one Bi adatom at the triangular-microfaceted B step of the Pt(111) surface by r2SCAN+rVV10 (remark: this method missed its lab check on barriers; the slab's magnetism may be an artefact) -> Ed on the upper terrace (hop mechanism) 0.274 eV, hopping activation energy along the base of the step 0.593 eV, step-descent barrier by hopping, from the upper step edge 0.592 eV, Ehrlich–Schwoebel barrier for hopping (step-descent saddle energy minus terrace saddle energy) 0.401 eV, step-descent barrier by exchange, from the upper step edge 0.677 eV, Ehrlich-Schwoebel (ES) barrier, exchange mechanism, as descent saddle minus terrace saddle 0.487 eV